{"formula": "atomic fluorine incorporated interstitially just below the Al-terminated (001) facet of θ-CuAl2", "case": "most favorable subsurface site in the top 2.15 Å for the most weakly adsorbed atom at a coverage of 9.6 F atoms per nm² (7 per supercell), the rest left on the surface", "xc": "rev-vdW-DF2", "remark": "the layer reconstructs the surface, and other reconstructions may be lower; a whole plane shifted sideways, so it may depend on the slab's size; metastable, as a structure with a displaced host atom lies lower", "greatest distance moved by a host atom under the combined influence of the cell's F atoms [Å]": 2.50, "host-lattice strain energy per cell due to all F atoms [eV]": 3.46}
{"formula": "α-cristobalite SiO2(101) with 4.9 single silanols per nm²", "case": "C atom (in C9H23HfN2O; bonded to 3 H and C; one of 4 alike) of the adsorbed product of the step O-Hf(NEtMe)3* + iPrOH → O-Hf(NEtMe)2(OiPr)* + HNEtMe (earlier: Hf(NEtMe)4 binds at O-H and loses NEtMe as HNEtMe), coverage 0.61 per nm²", "xc": "r2SCAN ΔSCF on r2SCAN+rVV10 geometries", "remark": "not checked against measurements; the product may have lower forms", "core-level C 1s binding-energy shift (relative to C bonded to 3 H and C in gaseous iPrOH) [eV]": -0.66, "initial-state part of the C 1s shift (relative to C bonded to 3 H and C in gaseous iPrOH) [eV]": 0.35, "final-state (screening) part of the C 1s shift (relative to C bonded to 3 H and C in gaseous iPrOH) [eV]": -1.01}